DFT results

Compound, Symmetry, System, Theory, Remark, Result
F1 O3 Se1 Y1 (010) surface, "P2_1/m, monoclinic", 14.0 Å thick film, r2SCAN+D3(BJ)-ATM, -, surface energy 0.55 J/m²
La3GeS2, Immm, "(100) surface, 8.5 Å film", r2SCAN, -, surface energy 1.16 J/m²
Ag1 Ti2, "I4/mmm, tetragonal", -, PBEsol+DMFT, -, calculated band gap 0.00 eV
Ag4 Cu3 (100) surface, "C2/m, monoclinic", 9.4 Å thick film, PBEsol, -, surface energy 1.29 J/m²
Bi4 Ca10 O3, "I4/mmm, tetragonal", "nitrogen dopant on an oxygen site (6-fold site), 1 in every 6 substituted", LDA, doubtful, density of states within about 0.4 eV of the Fermi level 0.370 states/eV per atom
Cs1 H6 K1 Si1, "F-43m, cubic", -, HISS+SOC, -, calculated smallest direct gap 4.034 eV
Ge2 Sn1 (110) surface, "Imma, orthorhombic", 11.9 Å thick hydrogen-passivated film, HSE06, -, ionization energy 4.81 eV
Au4 In3 Sb1 Sn2, "P3m1, trigonal", "neutral tin vacancy (4-fold site), supercell of 30 atoms", MS-B86bl, -, density of states within about 0.4 eV of the Fermi level 0.378 states/eV per atom
Al7 As5 N2, "Cm, monoclinic", "silicon dopant on an arsenic site (site 3 of 3), 1 in every 10 substituted", r2SCAN, -, lattice constant a 6.435 Å; lattice constant b 26.57 Å; lattice constant c 3.655 Å; mean distance from the doped site to its 4 nearest neighbours 2.429 Å; change in volume per atom -0.415 %
Al10 Cu1 Ni1 Ti2, "Pm, monoclinic", -, EAM (force field), -, volume 16.1 Å³ per atom
Au4 Lu1 (100) surface, "I4/m, tetragonal", 9.9 Å thick film, r2SCAN, -, work function 4.70 eV
Ag5 Ca1 In1, "I-4m2, tetragonal", "neutral calcium vacancy, 28-atom host supercell, chemical potentials taken from the elemental phases", GAM, doubtful: it includes the strain energy of another functional's geometry, formation energy 1.13 eV
Mg1 Rh4 Zr3, "R-3m, rhombohedral", -, HSE06, -, density of states within about 0.2 eV of the Fermi level 0.616 states/eV per atom
Ba1 Ca1 Cu2 Si2, "P-3m1, trigonal", "neutral silicon-on-copper antisite, supercell of 24 atoms", PBEsol, -, density of states within about 0.4 eV of the Fermi level 0.523 states/eV per atom
Ag2 Be1 Se4 Sn1, "I-4, tetragonal", -, HSE06, -, electron effective mass 0.14 electron masses
MgV2Cl6, C2/m, -, LDA, not the ground state; doubtful: it includes the strain energy of another functional's geometry, formation energy -1.65 eV per atom
Co2Cu2Al3, I4mm, "neutral Cu-on-Al antisite (next to 5 Al, 5 Co and 4 Cu), 35-atom cell", PBEsol, -, density of states within about 0.4 eV of the Fermi level 0.523 states/eV per atom; net spin moment of the cell 0.000 μB; largest spin moment on one atom 0.000 μB
Cu2 Mg1 Pd1 Sc4 (11-20) surface, "R-3m, rhombohedral", 4.7 Å thick film, HSE06, -, work function 3.55 eV
Pb3 Rh2 Sn1, "Fmm2, orthorhombic", -, r2SCAN, -, density of states within about 0.4 eV of the Fermi level 0.505 states/eV per atom; energy of mixing from RhSn2 and RhPb2 in the I4/mcm structure 15.02 meV/atom
L12 Pt3In, Pm-3m, "Cd substituting for Pt, 1 in 24", PBEsol, -, density of states within about 0.4 eV of the Fermi level 0.622 states/eV per atom
N5 Nb1 Zr4, "R-3m, rhombohedral", "neutral nitrogen vacancy (site 3 of 3), 30-atom host supercell, chemical potentials taken from the elemental phases", r2SCAN+SOC, doubtful: it includes the strain energy of another functional's geometry, formation energy 3.53 eV
NaAlP2Se6, -, sheet, MS0, -, electron affinity 3.57 eV
Hf3Ta2Se10, C2/m, -, rVV10, -, density of states within about 0.4 eV of the Fermi level 0.325 states/eV per atom
Hf1 Nb2 Si2 (100) surface, "P4/mbm, tetragonal", 3.4 Å thick film, MS0, -, work function 4.04 eV